Calculated properties

crystal & symmetry & system & functional & remark & surface energy [J/m2] \\
\hline
PdAuAg$_4$(010) & C2/m, no. 12 & 8.1 Å slab & DFT-HSE06 & doubtful: it includes the strain energy of another functional's geometry & 0.96 \\
Ti$_2$Au$_3$(100) & P4/nmm, no. 129 & 8.4 Å slab & DFT-r2SCAN & doubtful: it includes the strain energy of another functional's geometry & 1.90 \\
LiLuSTe(11$\bar{2}$0) & P3m1, no. 156 & 6.1 Å slab & r2SCAN+D3(BJ)+SOC & - & 0.82 \\
TiIr$_3$(10$\bar{1}$1) & P6$_3$/mmc, no. 194 & 9.6 Å slab & HISS & doubtful: it includes the strain energy of another functional's geometry & 3.33 \\
Ti$_2$HfMoC$_4$(010) & C2/m, no. 12 & 4.6 Å slab & PET-OMAD-S (machine-learned potential) & - & 3.55 \\
Cu2Sn3 & R-3c & (0001) surface, 7.9 Å film & BEEF-vdW & doubtful: it includes the strain energy of another functional's geometry & 0.78 \\
Hf$_2$MnIr(110) & P4/mmm, no. 123 & 11.2 Å slab & PET-OMat-S (machine-learned potential) & - & 2.05 \\
Ta$_5$Pt(100) & C2/m, no. 12 & 14.4 Å slab & MACE-MPA-0 (machine-learned potential) & - & 2.83 \\
Ni3Te2Se4 & C2/m & (010) surface, 3.7 Å film & DFT-r2SCAN & - & 0.47 \\
Ta2W3Mo2 & R-3m & (10-11) surface, 11.4 Å film & BLYP & doubtful: it includes the strain energy of another functional's geometry & 2.48 \\
MgYPd$_2$(110) & P4/mmm, no. 123 & 4.8 Å slab & DFT-HSE06 & doubtful: it includes the strain energy of another functional's geometry & 0.98 \\
VCo3 & Pm-3m & (311) surface, 6.3 Å film & DFT-r2SCAN & doubtful: the reference from which the result counts may be unsound & 2.63 \\
La2IrAg & R-3m & (11-20) surface, 6.3 Å film & SG4 & doubtful: it includes the strain energy of another functional's geometry & 1.03 \\
YbNi$_4$P$_2$(001) & P4$_2$/mnm, no. 136 & 3.5 Å slab & DFT-HSE06 & doubtful: it includes the strain energy of another functional's geometry & 1.63 \\
LaIrSn(10$\bar{1}$0) & P$\bar{6}$2m, no. 189 & 6.4 Å slab & MACE-MPA-0 (machine-learned potential) & - & 1.02 \\
YIrBi & P-62m & (10-10) surface, 6.6 Å film & r2SCAN+SOC & doubtful: it includes the strain energy of another functional's geometry & 1.06 \\